Computed values

AgBi5Nb4O18 [Cm, no. 8] was studied in r2SCAN+rVV10, where its ρ_calc equals 8.07 g cm⁻³, its decomposition energy ΔEd (compound minus competing phases) equals 2 meV per atom and its crystal binding energy relative to isolated atoms equals 5.51 eV/atom.